DFT results

With WC, we obtain for a (001) film of Fe3Co4 (about 10 Å thick ({100} on the underlying cubic axes), with Ni for the outermost Co) a magnetic moment of 1.92 μ_B/atom.
With GAM, we obtain for the (1 1 0) surface plane of TiMnFeAl [F-43m] (slab thickness = 6.2 Å) (remark: doubtful) a magnetic moment of 0.98 μ_B/atom.
With DFT-HSE06, we obtain for the (1 0 0) surface plane of CsCaMnCl6 [C2] (slab thickness = 13.8 Å) a magnetic moment of 0.44 μ_B/atom.
Calculations on Sc2Fe3Si [P63/mmc] with DFT-PBEsol yield a magnetic moment of 0.59 μ_B/atom.